Calculated properties

When Sn2AgZr (P4/nmm) is calculated with DFT (r2SCAN), the ΔSC is 0.078 meV, the λL is 58 nm, the coherence length is 1000 nm, the Sommerfeld constant γ including the electron-phonon factor (1 + λ) is 6.6 mJ/(K² mol of formula units), the N(EF) for both spins is 0.48 per eV per atom and the plasma energy ħω_p is 4.1 eV.